{"compound": "neutral Be atom interacting with a neutral Ar atom in vacuum", "system": "pair energy minus the sum of the isolated-atom energies, lowest state found", "method": "scalar-relativistic MP2", "remark": "not checked against measurements", "potential energy of interaction with the atoms 0.7 Å apart [eV]": 98.60, "potential energy of interaction with the atoms 0.8 Å apart [eV]": 66.93, "potential energy of interaction with the atoms 0.9 Å apart [eV]": 44.66, "potential energy of interaction with the atoms 1 Å apart [eV]": 29.38, "potential energy of interaction with the atoms 1.1 Å apart [eV]": 19.29, "potential energy of interaction with the atoms 1.2 Å apart [eV]": 12.78}
{"compound": "neutral Mo atom interacting with a neutral Pt atom in vacuum", "system": "pair energy minus the sum of the isolated-atom energies, lowest state found", "method": "scalar-relativistic ωB97M-V", "remark": "not checked against measurements; lacks spin-orbit coupling, which matters here", "potential energy of interaction with the atoms 1.1 Å apart [eV]": 149.2, "potential energy of interaction with the atoms 1.2 Å apart [eV]": 91.50, "potential energy of interaction with the atoms 1.3 Å apart [eV]": 55.80, "potential energy of interaction with the atoms 1.4 Å apart [eV]": 33.31, "potential energy of interaction with the atoms 1.5 Å apart [eV]": 19.37, "potential energy of interaction with the atoms 1.6 Å apart [eV]": 10.78}
{"compound": "neutral Y atom interacting with a neutral Bi atom in vacuum", "system": "pair energy minus the sum of the isolated-atom energies, lowest state found", "method": "scalar-relativistic r2SCAN", "remark": "not checked against measurements; lacks spin-orbit coupling, which matters here", "potential energy of interaction with the atoms 1.8 Å apart [eV]": 13.61, "potential energy of interaction with the atoms 2 Å apart [eV]": 5.044, "potential energy of interaction with the atoms 2.2 Å apart [eV]": 0.696, "potential energy of interaction with the atoms 2.4 Å apart [eV]": -1.312, "potential energy of interaction with the atoms 2.6 Å apart [eV]": -1.989}
{"compound": "an isolated pair of neutral Co and In atoms", "system": "lowest electronic state found, relative to the separate atoms", "method": "scalar-relativistic r2SCAN", "remark": "not checked against measurements", "potential energy of interaction with the atoms 0.3 Å apart [eV]": 8351.3, "potential energy of interaction with the atoms 0.35 Å apart [eV]": 5626.2, "potential energy of interaction with the atoms 0.4 Å apart [eV]": 3917.1, "potential energy of interaction with the atoms 0.45 Å apart [eV]": 2825.3, "potential energy of interaction with the atoms 0.5 Å apart [eV]": 2052.6, "potential energy of interaction with the atoms 0.6 Å apart [eV]": 1080.7}
{"compound": "neutral Mg atom interacting with a neutral V atom in vacuum", "system": "pair energy minus the sum of the isolated-atom energies, lowest state found", "method": "scalar-relativistic r2SCAN", "remark": "not checked against measurements; r2SCAN's free V atom has a configuration that isn't the lowest in CCSD(T)", "potential energy of interaction with the atoms 1.4 Å apart [eV]": 12.79, "potential energy of interaction with the atoms 1.5 Å apart [eV]": 8.844, "potential energy of interaction with the atoms 1.6 Å apart [eV]": 6.179, "potential energy of interaction with the atoms 1.8 Å apart [eV]": 3.011, "potential energy of interaction with the atoms 2 Å apart [eV]": 1.385, "potential energy of interaction with the atoms 2.2 Å apart [eV]": 0.370}
{"compound": "neutral Be atom interacting with a neutral In atom in vacuum", "system": "pair energy minus the sum of the isolated-atom energies, lowest state found", "method": "scalar-relativistic PBE0", "remark": "not checked against measurements", "potential energy of interaction with the atoms 0.125 Å apart [eV]": 8973.1, "potential energy of interaction with the atoms 0.15 Å apart [eV]": 6530.9, "potential energy of interaction with the atoms 0.2 Å apart [eV]": 3878.9, "potential energy of interaction with the atoms 0.25 Å apart [eV]": 2474.7, "potential energy of interaction with the atoms 0.3 Å apart [eV]": 1634.5, "potential energy of interaction with the atoms 0.35 Å apart [eV]": 1118.3}
{"compound": "neutral O atom interacting with a neutral Y atom in vacuum", "system": "pair energy minus the sum of the isolated-atom energies, lowest state found", "method": "scalar-relativistic ωB97M-V", "remark": "not checked against measurements", "potential energy of interaction with the atoms 1 Å apart [eV]": 38.59, "potential energy of interaction with the atoms 1.1 Å apart [eV]": 20.05, "potential energy of interaction with the atoms 1.2 Å apart [eV]": 8.944, "potential energy of interaction with the atoms 1.3 Å apart [eV]": 2.079, "potential energy of interaction with the atoms 1.4 Å apart [eV]": -2.218, "potential energy of interaction with the atoms 1.5 Å apart [eV]": -4.835}
{"compound": "neutral Nb atom interacting with a neutral I atom in vacuum", "system": "pair energy minus the sum of the isolated-atom energies, lowest state found", "method": "scalar-relativistic LDA", "remark": "not checked against measurements", "potential energy of interaction with the atoms 0.35 Å apart [eV]": 8416.0, "potential energy of interaction with the atoms 0.4 Å apart [eV]": 5774.5, "potential energy of interaction with the atoms 0.45 Å apart [eV]": 4145.5, "potential energy of interaction with the atoms 0.5 Å apart [eV]": 3084.6, "potential energy of interaction with the atoms 0.6 Å apart [eV]": 1776.4, "potential energy of interaction with the atoms 0.7 Å apart [eV]": 1031.1}
{"compound": "neutral P atom interacting with a neutral Te atom in vacuum", "system": "pair energy minus the sum of the isolated-atom energies, lowest state found", "method": "scalar-relativistic ωB97M-V", "remark": "not checked against measurements", "potential energy of interaction with the atoms 1.2 Å apart [eV]": 61.48, "potential energy of interaction with the atoms 1.3 Å apart [eV]": 41.01, "potential energy of interaction with the atoms 1.4 Å apart [eV]": 26.40, "potential energy of interaction with the atoms 1.5 Å apart [eV]": 16.06, "potential energy of interaction with the atoms 1.6 Å apart [eV]": 8.896, "potential energy of interaction with the atoms 1.8 Å apart [eV]": 0.880}
{"compound": "neutral Mg atom interacting with a neutral Br atom in vacuum", "system": "pair energy minus the sum of the isolated-atom energies, lowest state found", "method": "scalar-relativistic CCSD(T)", "remark": "not checked against measurements", "potential energy of interaction with the atoms 1.2 Å apart [eV]": 36.17, "potential energy of interaction with the atoms 1.3 Å apart [eV]": 24.63, "potential energy of interaction with the atoms 1.4 Å apart [eV]": 16.17, "potential energy of interaction with the atoms 1.5 Å apart [eV]": 10.03, "potential energy of interaction with the atoms 1.6 Å apart [eV]": 5.653, "potential energy of interaction with the atoms 1.8 Å apart [eV]": 0.535}
{"compound": "neutral Br atom interacting with a neutral Ru atom in vacuum", "system": "pair energy minus the sum of the isolated-atom energies, lowest state found", "method": "scalar-relativistic LDA", "remark": "not checked against measurements", "potential energy of interaction with the atoms 1.3 Å apart [eV]": 40.73, "potential energy of interaction with the atoms 1.4 Å apart [eV]": 24.22, "potential energy of interaction with the atoms 1.5 Å apart [eV]": 13.71, "potential energy of interaction with the atoms 1.6 Å apart [eV]": 6.894, "potential energy of interaction with the atoms 1.8 Å apart [eV]": -0.579, "potential energy of interaction with the atoms 2 Å apart [eV]": -3.390}
{"compound": "neutral Cu atom interacting with a neutral Cd atom in vacuum", "system": "pair energy minus the sum of the isolated-atom energies, lowest state found", "method": "scalar-relativistic Hartree-Fock", "remark": "not checked against measurements", "potential energy of interaction with the atoms 1.3 Å apart [eV]": 42.72, "potential energy of interaction with the atoms 1.4 Å apart [eV]": 27.61, "potential energy of interaction with the atoms 1.5 Å apart [eV]": 18.00, "potential energy of interaction with the atoms 1.6 Å apart [eV]": 11.82, "potential energy of interaction with the atoms 1.8 Å apart [eV]": 5.169, "potential energy of interaction with the atoms 2 Å apart [eV]": 2.282}
{"compound": "an isolated pair of neutral Rb and In atoms", "system": "lowest electronic state found, relative to the separate atoms", "method": "scalar-relativistic ωB97M-V", "remark": "not checked against measurements", "potential energy of interaction with the atoms 1.3 Å apart [eV]": 66.91, "potential energy of interaction with the atoms 1.4 Å apart [eV]": 46.65, "potential energy of interaction with the atoms 1.5 Å apart [eV]": 32.80, "potential energy of interaction with the atoms 1.6 Å apart [eV]": 23.22, "potential energy of interaction with the atoms 1.8 Å apart [eV]": 11.86, "potential energy of interaction with the atoms 2 Å apart [eV]": 6.140}
{"compound": "neutral Rh atom interacting with a neutral Bi atom in vacuum", "system": "pair energy minus the sum of the isolated-atom energies, lowest state found", "method": "scalar-relativistic ωB97M-V", "remark": "not checked against measurements", "potential energy of interaction with the atoms 0.9 Å apart [eV]": 500.0, "potential energy of interaction with the atoms 1 Å apart [eV]": 318.6, "potential energy of interaction with the atoms 1.1 Å apart [eV]": 206.7}
{"compound": "neutral Sb atom interacting with a neutral Hg atom in vacuum", "system": "pair energy minus the sum of the isolated-atom energies, lowest state found", "method": "scalar-relativistic PBE0", "remark": "not checked against measurements", "potential energy of interaction with the atoms 1.5 Å apart [eV]": 40.07, "potential energy of interaction with the atoms 1.6 Å apart [eV]": 26.26, "potential energy of interaction with the atoms 1.8 Å apart [eV]": 11.21, "potential energy of interaction with the atoms 2 Å apart [eV]": 4.677, "potential energy of interaction with the atoms 2.2 Å apart [eV]": 1.918, "potential energy of interaction with the atoms 2.4 Å apart [eV]": 0.833}
{"compound": "neutral Mg atom interacting with a neutral Sr atom in vacuum", "system": "pair energy minus the sum of the isolated-atom energies, lowest state found", "method": "scalar-relativistic LDA", "remark": "not checked against measurements", "potential energy of interaction with the atoms 3 Å apart [eV]": 0.267, "potential energy of interaction with the atoms 3.25 Å apart [eV]": -0.038, "potential energy of interaction with the atoms 3.5 Å apart [eV]": -0.181, "potential energy of interaction with the atoms 3.75 Å apart [eV]": -0.232}